First-principles data

| Formula | Symmetry | Functional | Result |
|---|---|---|---|
| Cl5 I2 K3 Mn2 | I4/mmm | r2SCAN+U+rVV10 shifted to the HSE06 gap | no(589 nm) 1.82; index of refraction along c at a wavelength of 589 nm 1.86 |
| F4 Hg1 Sr1 | P4/mmm | r2SCAN shifted to the HSE06 gap | no(589 nm) 1.63; index of refraction along c at a wavelength of 589 nm 1.62 |
| Ca1 I1 N1 Sr1 | R3m | r2SCAN+rVV10 shifted to the HSE06 gap | no(589 nm) 2.33; index of refraction along c at a wavelength of 589 nm 2.39 |
| Bi1 H1 O12 P4 | P-1 | r2SCAN shifted to the HSE06 gap + spin-orbit coupling | refractive index at 589 nm in a direction 30° from the a axis 1.70; n (λ = 589 nm, E at 44° to b) 1.71; n (λ = 589 nm, E at 48° to b) 1.74 |
| Au1 N1 Sr2 | R3m | r2SCAN shifted to the HSE06 gap | no(589 nm) 3.62; index of refraction along c at a wavelength of 589 nm 4.23 |
| Cl3 Cu1 F1 K2 | Amm2 | r2SCAN+rVV10 shifted to the HSE06 gap | na(589 nm) 1.55; refractive index along the b axis at 589 nm 1.76; index of refraction along c at a wavelength of 589 nm 1.72 |
| Cs2H2P2O7 | C2/c | r2SCAN shifted to the HSE06 gap | refractive index at 589 nm in a direction 11° from the a axis 1.55; refractive index at 589 nm at 11° to the c axis 1.57; refractive index along the b axis at 589 nm 1.58 |
| Fr1 Gd1 S3 Zn1 | Cmcm | r2SCAN+rVV10 shifted to the HSE06 gap | na(589 nm) 2.32; refractive index along the b axis at 589 nm 2.20; index of refraction along c at a wavelength of 589 nm 2.32 |
| In2 O6 Te1 | P321 | r2SCAN shifted to the HSE06 gap | no(589 nm) 1.99; index of refraction along c at a wavelength of 589 nm 1.96 |
| Cl2 Na2 Nb2 O5 | I4/mmm | r2SCAN shifted to the HSE06 gap | no(589 nm) 2.18; index of refraction along c at a wavelength of 589 nm 2.02 |
| C6H6N2O5 | P-1 | r2SCAN+rVV10 shifted to the HSE06 gap | refractive index at 589 nm at 42° to the c axis 1.47; n (λ = 589 nm, E at 35° to b) 1.86; refractive index at 589 nm in a direction 29° from the a axis 1.93 |
| Ba3Y2O5Br2 | I4/mmm | r2SCAN shifted to the HSE06 gap | no(589 nm) 1.93; index of refraction along c at a wavelength of 589 nm 1.94 |
| Na3NpO4(OH)2·6H2O | C2/c | r2SCAN+rVV10 shifted to the HSE06 gap | na(589 nm) 1.58; refractive index along the b axis at 589 nm 1.67; RI (λ = 589 nm, ⊥ ab plane) 1.73 |
| RbNa2Ge2Br7 | Imm2 | r2SCAN+rVV10 shifted to the HSE06 gap | na(589 nm) 2.91; refractive index along the b axis at 589 nm 2.36; index of refraction along c at a wavelength of 589 nm 2.30 |
| C9H12OS5 | P-1 | r2SCAN+rVV10 shifted to the HSE06 gap | n (λ = 589 nm, E at 57° to b) 1.80; refractive index at 589 nm in a direction 23° from the a axis 2.05; n (λ = 589 nm, E at 41° to b) 2.26 |
| In2 K2 O6 Ru1 | C2/m | r2SCAN shifted to the HSE06 gap | refractive index at 589 nm in a direction 32° from the a axis 4.39; RI (λ = 589 nm, ⊥ ab plane) 1.86; n (λ = 589 nm, E at 32° to b) 3.43 |